Calculated properties

scalar-relativistic ωB97M-V predicts that the vanadium–zinc neutral-atom pair in isolation (lowest-energy state found, zero impact parameter, as a function of c.m. collision energy) (remark: not checked against measurements) has a minimum internuclear distance at a collision energy of 1 eV of 2.069 Å, a minimum internuclear distance at a collision energy of 3 eV of 1.843 Å, a minimum internuclear distance at a collision energy of 10 eV of 1.531 Å, a minimum internuclear distance at a collision energy of 30 eV of 1.249 Å, a minimum internuclear distance at a collision energy of 100 eV of 0.969 Å and a minimum internuclear distance at a collision energy of 300 eV of 0.732 Å.
scalar-relativistic MP2 predicts that the yttrium–silver neutral-atom pair in isolation (lowest-energy state found, zero impact parameter, as a function of c.m. collision energy) (remark: not checked against measurements) has a minimum internuclear distance at a collision energy of 3000 eV of 0.4811 Å.